Calculated properties

Crystal; Space group; Case; Theory; Remark; Result
Li2SrGeTe4; No. 121; -; r2SCAN; -; magnetic moment per atom 0.0 μB/atom
V3Al2O; P4132; -; r2SCAN; -; formation energy from the elements -0.9 eV/atom
As2SO6; No. 18; -; r2SCAN; -; optical dielectric constant calculated with r2SCAN 3.28
Hf3Al4C6; R-3m; -; r2SCAN; -; "r2SCAN plasma frequency 2.66 eV; electrical resistivity of a square nanowire 8 nm wide at room temperature (r2SCAN) 47.5 μΩ-cm; Ziman resistivity ρ_e-ph at T = 77 K (r²SCAN) 2.87 μΩ-cm; Drude momentum relaxation time at room temperature calculated with r²SCAN 20.2 fs; phonon-limited temperature coefficient of resistivity α (r2SCAN, 300 K) 0.486 % per K; resistivity anisotropy ρ_max/ρ_min (r2SCAN) 12.64"
DyTcFe; Imma; -; r2SCAN; -; V/N 17 A^3/atom
ZrTi2Ni; Cmcm; spin-orbit: if heavy; isotropic Eliashberg theory in r2SCAN; -; r2SCAN superconducting transition temperature from isotropic Eliashberg theory including any spin-orbit correction 6.2 K
ScHf2NbCo8 (01-18); No. 160; no spin; PBEsol; -; specific surface energy 2.7 J/m2
2H-LiNbSe2; -; -; r2SCAN+rVV10; -; phonon thermal conductivity κ_ph in the direction where it is highest, from the Boltzmann equation with r2SCAN at room temperature 13.51 W/(m K)
SiSe (silicon monoselenide); No. 62; -; r2SCAN+D4; -; V/N 22 A^3/atom
Zr2TcCo (211); No. 225; -; r2SCAN; -; specific surface energy 2.5 J/m2
MoAl4; No. 8; -; PBEsol; -; "G 78 GPa; Young's modulus 192 GPa"
CaHg2Se2S; Cmc21; bands: hse06, direction: fastest, kelvin: 300, field: 100, length: 50, mass: 0.097; ensemble Monte Carlo (on r2SCAN's valleys corrected by HSE06, with an input set by hand); with an input chosen by hand; "peak drift velocity v_p of electrons 1.77 10⁷ cm/s; electric field to reach 90% of the maximum electron drift velocity 26 kV/cm; field E_peak of maximum electron drift velocity 34 kV/cm; drop in electron drift velocity from its peak to its value at twice the peak field 35 %; electron drift velocity at 100 kV/cm 0.86 10⁷ cm/s; average carrier energy for electrons under a 100 kV/cm applied field 1.207 eV"
Fe2AsP; Pmc21; -; r2SCAN; -; V/N 13 A^3/atom
ordered Ga1.5Al0.5O3; No. 148; -; r2SCANh; without LO-TO splitting; highest Γ-point phonon frequency 756 cm-1
SrCuBi; No. 194; -; r2SCAN, with independent particles; -; "film k at 248 nm 1.70; real part of the film's complex refractive index at 248 nm 1.94"
Al3Se2S2; No. 12; -; isotropic Eliashberg theory in r2SCAN; -; superconducting transition temperature from isotropic Eliashberg theory 0.6 K